Calculated properties

Formula  Symmetry  Case  Functional  Near-Fermi-level density of states (DOS, window half-width ≈ 0.2 eV) [states/eV per atom]
orthorhombic ZrMoSi  Fmmm  (110) face, 4.4 Å thick film  GGA-PBE  0.938